crystal  system  method  remark  excess normal force per unit width per face along the 5.04 Å cell edge (positive in tension) [N/m]  half the slab's total excess 2D stress perpendicular to the 5.04 Å lattice vector (tensile positive) [N/m]  magnitude of the excess shear stress per face along the 5.04 Å cell edge [N/m]
a free-standing (101) film of 8 cation layers cut from polar orthorhombic (Pca21) Hf0.5Zr0.5O2  polar axis c, Hf and Zr in alternate planes, with 3 × (O replaced by 2 F) on each face per 37 Å² cell  r2SCAN+rVV10  not checked against measurements; includes the effect of the field from its faces' net charge; it may have no barrier to the lower form; only metastable  0.64  0.12  1.58